{"compound": "wurtzite indium mononitride", "space_group": "#186", "system": "Ga dopant on an In site (Ga_In), zero net charge", "method": "PBEsol", "distance from Ga to N (the nearest N) [Å]": 1.99, "distance from Ga to N (the 2nd to 4th nearest N) [Å]": 2.00}